DFT results

compound  space group  system  lab value  functional  result
tetragonal Ge2LaPt2  I4/mmm  -  -  PBEsol+SOC  N(E) within ~0.4 eV of EF 0.637 states/eV per atom
hexagonal Mo3NbSe8  P-6m2  -  -  M06-SX  N(E) within ~0.4 eV of EF 0.141 states/eV per atom
trigonal S8TaWZr2  P3m1  -  -  MS2  N(E) within ~0.4 eV of EF 0.337 states/eV per atom
trigonal Hf3S4Se4V  P-3m1  -  -  DFT (LDA)  N(E) within ~0.4 eV of EF 0.372 states/eV per atom; highest spin magnetic moment among all atomic sites 0.000 μB; DOS spin polarization near EF 48.71 %
hexagonal Cr6Ge6Zr  P6/mmm  -  -  DFT (r2SCAN)  N(E) within ~0.4 eV of EF 0.733 states/eV per atom
tetragonal AgCu3Pd2  I4/mmm  -  -  DFT (PBEsol)  N(E) within ~0.4 eV of EF 0.313 states/eV per atom; VRH shear modulus G 45.20 GPa; Young's modulus (Voigt–Reuss–Hill average) 124.5 GPa; C11 280.4 GPa; C12 66.60 GPa; C13 160.0 GPa
monoclinic Bi6LaY5  C2/m  -  -  AM05  N(E) within ~0.4 eV of EF 0.180 states/eV per atom
tetragonal FePt2  I4_1/amd  spins alternating (110) planes  -  hybrid DFT (HSE06)  N(E) within ~0.4 eV of EF 0.453 states/eV per atom; highest spin magnetic moment among all atomic sites 3.691 μB; total energy with respect to the ferromagnetically initialised solution 162.1 meV per Fe atom
orthorhombic LuSe5  Cmcm  -  -  rev-vdW-DF2  N(E) within ~0.4 eV of EF 0.515 states/eV per atom
Zr2Ni12Si7  P-3  -  -  HSEsol  N(E) within ~0.4 eV of EF 0.360 states/eV per atom
orthorhombic AsBiGa2Sn4  Aem2  -  -  OFR2  N(E) within ~0.4 eV of EF 0.149 states/eV per atom
V8O15  P-1  +1.5% uniaxial strain along [010]  -  r2SCAN+D3(BJ)  N(E) within ~0.4 eV of EF 0.400 states/eV per atom; DOS spin polarization near EF 99.81 %; highest spin magnetic moment among all atomic sites 1.213 μB
monoclinic CoIn3Pd4  P2/m  -0.8% biaxial strain in the (001) plane  -  HSE12  N(E) within ~0.4 eV of EF 0.255 states/eV per atom; highest spin magnetic moment among all atomic sites 2.007 μB
Ti4Ru2NiAl9  P4mm  -  -  DFT (r2SCAN)  N(E) within ~0.4 eV of EF 0.642 states/eV per atom; VRH shear modulus G 72.05 GPa; Young's modulus (Voigt–Reuss–Hill average) 184.8 GPa; C11 214.5 GPa; C12 96.21 GPa; C13 114.9 GPa
CoNiGa2  P4mm  -  -  rev-vdW-DF2  N(E) within ~0.4 eV of EF 0.532 states/eV per atom
Co  Cmcm  spins ferromagnetic  Co (phase not stated): ordered moment = 1.71 μB (for Co, net of 3d and 4s parts, neutron diffraction)  hybrid DFT (HSE06)  N(E) within ~0.4 eV of EF 0.334 states/eV per atom; DOS spin polarization near EF -39.55 %; highest spin magnetic moment among all atomic sites 2.122 μB